Compound, Symmetry, Case, Method, Remark, Result
A15 GeMo₃, Pm3̄n, "Co on the Mo site, 1 in 24", DFT (PBEsol), doubtful, M_tot per cell 0.696 μB
tetragonal Au₄PtSc₅(110) surface, P4/mmm, 7.1 Å film, r2SCAN+SOC, doubtful, D(E) averaged from about 0.2 eV below to about 0.2 eV above E_F 0.796 states/eV per atom
La2Y4LiAg5, I4/mmm, -, PET-OMat-S (machine-learned potential), -, B_0 51 GPa
orthorhombic C₄NTiZr₄, Imm2, -, DFT (r2SCAN), -, D(E) averaged from about 0.4 eV below to about 0.4 eV above E_F 0.166 states/eV per atom; energy relative to the composition-weighted average of Ti₅C₄N and Zr₅C₄N in their Immm forms 39.11 meV per atom
monoclinic CaO₂Sb₂Se₃Sr, Cm, -, DFT (r2SCAN), -, volume 23.1 Å^3/atom
monoclinic AgSrTe₃V(001) surface, P2₁/m, 9.4 Å film, DFT (LDA), -, magnetization M 0.33 μB per atom
monoclinic Hf₄S₅SeTe₂, Pm, -, SCAN+rVV10, doubtful: it includes the strain energy of another functional's geometry, E_f -1.53 eV/atom
trigonal IrNaS₂(101̄0) surface, P3̄m1, 12.6 Å film, HSEsol, -, theoretical smallest direct gap 1.262 eV